Computed values

formula & symmetry & case & theory & remark & result \\
\hline
cubic yttrium sesquioxide (Y₂O₃) & Ia3̄ & diffusion of interstitial sulfur, bixbyite, charge state -2 & DFT (r2SCAN) & In r2SCAN a form with the displaced host atom further from the guest, or the host further rearranged, lies up to 1.1 eV below the lowest compact form & 3D migration energy barrier Em 1.69 eV \\
fct iron platinum & - & Sn at infinite dilution & DFT (r2SCAN) & it replaces Fe & ΔH_soln (at solute saturation) 0.58 eV; solute relaxation volume 7.9 Å³ per solute atom \\
orthorhombic Ca₂PdAuAl₄ & Amm2 & (100) facet, outermost layer Al, subsurface Al and CaPd & DFT (r2SCAN) & - & work function φ 4.3 eV \\
Cr₂.₂₅Nb₀.₇₅B₄ & Immm & statistically disordered mixed crystal & DFT (r2SCAN) & - & mean magnitude of ms(Cr) inside atomic spheres 1.46 Bohr magnetons \\
orthorhombic Yb₃Pd & Pnma & Mn at infinite dilution & DFT (r2SCAN) & it replaces Pd; with a chemical potential of -2.06 eV for the replaced atom & solution enthalpy referenced to the pure solute element 0.38 eV \\
monoclinic rhodium diarsenide (RhAs₂) & P2₁/c & tellurium substitutional on arsenic, crystallographic site 4e at (0.34, 0.63, 0.13), synthesis conditions most favoring the defect & r2SCAN with HSE06 band edges & further charges may be stable & formation energy with the Fermi level at midgap 0.40 eV \\
cubic carbon (C) & Fd3̄m & beryllium on a lattice site neighboring beryllium on a lattice site & hybrid DFT (HSE06) & - & complex binding energy for Fermi energy at the valence band edge (positive if bound) 3.13 eV; complex binding energy for Fermi energy at mid-gap (positive if bound) 1.50 eV; complex binding energy for Fermi energy at the conduction band edge (positive if bound) -3.81 eV; complex binding energy for neutral pair from neutral constituents (positive if bound) 3.12 eV \\
BaCa2(CO3)2F2 & Cmcm & (111) surface, ending in O over O and CaC & DFT (r2SCAN) & - & γ_surf 0.5 J/m2 \\
tetragonal CuAlTeO₆ & P4₂nm & (110) facet, outermost layer 3 O, subsurface Cu₂Al₂Te₂O₆ & DFT (r2SCAN) & - & occupied surface-state energy referenced to the valence band top 0.24 eV; depth of empty surface states below the conduction band minimum 0.35 eV; half the trace of the surface stress tensor (tensile positive) 1.9 N/m \\
ZnSc2S4 & Fd-3m & interstitial Sc & hybrid DFT (HSE06) & further charges may be stable & ε(2+/3+) − Ev 1.25 eV; Ec − ε(2+/3+) 0.32 eV; ε(+/2+) − Ev 1.53 eV; Ec − ε(+/2+) 0.04 eV; ε(0/+) − Ev 1.55 eV; Ec − ε(0/+) 0.02 eV \\
triclinic TlRe₃Se₄Cl₂ & P1̄ & oxygen substitutional on chlorine, crystallographic site 2i, (x, y, z) = (0.08, 0.92, 0.24) & hybrid DFT (HSE06) & - & ε(−/0) − Ev 0.51 eV; Ec − ε(−/0) 1.68 eV \\
m-zirconium(IV) oxide & - & hafnium substitutional on zirconium neighboring a chlorine substitutional on oxygen & hybrid DFT (HSE06) & - & complex binding energy for Cl_O⁺ + Hf_Zr⁰ ⇌ (Cl_O-Hf_Zr)⁺ (positive if bound) 0.00 eV; complex binding energy for Cl_O⁰ + Hf_Zr⁰ ⇌ (Cl_O-Hf_Zr)⁰ (positive if bound) 0.00 eV; complex binding energy for Cl_O⁻ + Hf_Zr⁰ ⇌ (Cl_O-Hf_Zr)⁻ (positive if bound) 0.00 eV \\